Simulation summary

* Hf4CN3 (Cmmm), (100) biaxial strain, ε = +1%: TPSS density of states N(E) averaged over approximately E_F ± 0.2 eV 0.251 states/eV per atom
* BaCuP (P63/mmc), uniaxial [0001] strain of -0.5%: LDA avg. transverse strain ε_T 0.147 %
* Pb2ZrSnO6 (P4/mmm): GGA-PBE conduction-band effective mass 0.30 m_0
* NaYMn2O6 (P-6m2): GGA-PBE E_f -1.98 eV per atom